Simulation summary

formula  space group  system  theory  remark  result
L12 TiPt3  Pm-3m  -1% uniaxial strain along [111]  PBEsol  without LO-TO splitting  highest zone-center phonon frequency 183 cm-1
CaCoPH  R-3m  -  SevenNet-l3i5 (machine-learned potential)  -  shear modulus (Hill average) 27.64 GPa; Young's modulus (Hill average) 74.15 GPa; elastic constant C11 119.4 GPa; elastic constant C12 77.86 GPa; elastic constant C13 45.03 GPa; elastic constant C33 127.8 GPa
LiRhS<sub>2</sub>  P-3m1  -  PBEsol  -  mean electron effective mass 0.60 m_e
Ba<sub>2</sub>PbF<sub>6</sub>  Immm  +0.8% (010) biaxial strain  DD-RSH-CAM  -  calculated band gap 8.82 eV